Calculated properties

RPBE//rev-vdW-DF2 predicts that an adlayer of CO on Al/Cu-terminated θ-CuAl2(101) (1.41 nm² cell) (remark: not checked against measurements; the surface itself rearranges; at best metastable in rev-vdW-DF2; a forced packing, past saturation) has a mean energy of adsorption per adsorbed species at 17.1 nm⁻² (more negative = stronger binding, zero = unbound) of 0.24 eV. HSE06 on r²SCAN geometries gives an In atom (neighbours O at 2.10, 2.13, 2.16, 2.21, 2.23 and 2.36 Å; nearest metal Ga at 3.03 Å; 4.51 Å from the defect) at an O vacancy with one H 3.0 Å away (charge 0; as H on metal; the missing O was bonded to 2 Ga and 1 Zn; the metals nearest to the vacant site are Zn at 2.1 Å, In at 2.1 Å, In at 2.5 Å, Ga at 3.2 Å and Ga at 3.6 Å) in amorphous phase of In-Ga-Zn-O with 2:3:1 cation stoichiometry (remark: a learned potential made the glass; this form is never the stable one in HSE06) an integrated s spin density within the atom's PAW sphere of 0.003 electrons, a p-electron spin moment of the atom within its PAW sphere of 0.001 electrons and an on-site d spin population (PAW sphere) of 0.000 electrons. DFT (r2SCAN) gives cadmium telluride (CdTe) (F-43m, cubic) (biaxial tension, εxx = εyy, σzz = 0, z ⊥ (100)) (remark: past the first instability in r2SCAN) a through-thickness strain at 20% equibiaxial strain of -29.4 %, a through-thickness strain at 22% equibiaxial strain of -31.7 %, a through-thickness strain at 24% equibiaxial strain of -34.2 %, a through-thickness strain at 25% equibiaxial strain of -36.1 % and a through-thickness strain at 26% equibiaxial strain of -38.1 %. PBEsol ΔSCF on r²SCAN+rVV10 geometries predicts that a C atom (in C5H5Mn; bonded to H, 2 C and Mn; one of 5 alike) of the adsorbed product of the step O-H* + MnCp2 → O-Mn(C5H5)* + CpH on low-cristobalite SiO2 (101) facet terminated by single silanols at 4.9/nm² (adsorbed at a surface density of 0.61 × 10¹⁴ per cm²) (remark: not checked against measurements; the product may have lower forms) has a C 1s BE shift from C with 4 bonded H neighbors in CH4 vapor of -1.00 eV. a collision-limit estimate on CCSD(T)//PBE0-D3(BJ) predicts that the gas-phase reaction SnCp2 → SnCp + Cp (remark: not checked against measurements) has a log10 of the upper limit to the high-pressure-limit rate constant (s⁻¹) at 200 °C of -11.1, a log10 of the upper limit to the high-pressure-limit rate constant (s⁻¹) at 300 °C of -5.8 and a log10 of the upper limit to the high-pressure-limit rate constant (s⁻¹) at 400 °C of -2.0. BEEF-vdW on rescaled rev-vdW-DF2 geometries gives F out-diffusion at the Ti(0001) surface (F_sub → F_ads at 1.9 atoms nm⁻², minimum-energy sites, subsurface site taken within the first 2.15 Å) (remark: not checked against measurements; magnetic, but relaxed without spin) an overall electronic energy barrier (w/o ZPVE) of 0.14 eV. DFT (r2SCAN) gives an In atom (bonded to 6 O; 3.40 Å from the defect) at an O vacancy holding two H (charge +2; as one H on metal and a hydroxyl; the missing O was bonded to 3 Ga; nearest metals Ga at 1.9 Å, Ga at 2.0 Å, Ga at 2.4 Å, In at 3.3 Å and Ga at 3.3 Å) in amorphous ternary oxide containing indium and gallium in a mole ratio of 1 to 1 (remark: such values missed their lab check, which had only other elements; a learned potential made the glass) a ¹¹⁵In NQCC (C_Q) of 193 MHz and an asymmetry parameter η of the electric field gradient tensor of 0.42. PBEsol on rescaled r²SCAN geometries gives a free-standing 0.88 nm thick (100) film of TaN (Fm-3m) (4 atomic layers, 300 K, current along [001]) (remark: not checked against measurements) a G_ball/W of 14.5 G₀/nm, a ballistic electrical conductance divided by cross-section area of 1.29 ×10¹⁵ S/m², an area-normalized ballistic conductance relative to bulk of 0.858 and a bulk-normalized conductivity (CRTA, same τ as bulk) of 0.795.